Q: What does WC give for Rb3KS2 (space group P-4m2, no. 115)?
A: The energy of formation is -1.06 eV/atom.

Q: What does hybrid DFT (HSE06) give for Ca2LaS3 (space group P-3m1, no. 164)?
A: The energy of formation is -2.30 eV/atom.

Task: estimate the rVV10 result for InCu2Sn4 (space group R-3m, no. 166) (remark: doubtful: it includes the strain energy of another functional's geometry).
Answer: energy of formation 0.06 eV/atom

Task: estimate the DFT (LDA) result for CsLiAgCl2I (space group P21, no. 4) (remark: doubtful: it includes the strain energy of another functional's geometry).
Answer: energy of formation -1.44 eV/atom